PET-MAD-S 1.6 (machine-learned potential) predicts that Sc₂LiGa₃ (P3m1) has a bulk modulus of 68 GPa. PET-OMat-S (machine-learned potential) predicts that Hf₄InSnN₂ (P6̄m2) has a bulk modulus of 144 GPa. PET-MAD-S 1.6 (machine-learned potential) predicts that BaPdAu₂ (R3̄m) has a bulk modulus of 59 GPa. PBEsol gives Nb₂MoIr (Fm3̄m) a bulk modulus of 257 GPa.